DFT results

tetragonal IrPtZn$_{2}$ (space group P4/mmm), 193Ir Mössbauer parameters; r²SCAN; Ir IS vs. Ir metal -1.28 mm/s
tetragonal Mn$_{2}$Pt$_{3}$Ta (space group P4/mmm); r²SCAN; d(log moment)/d(log volume) 0.49; K 199 GPa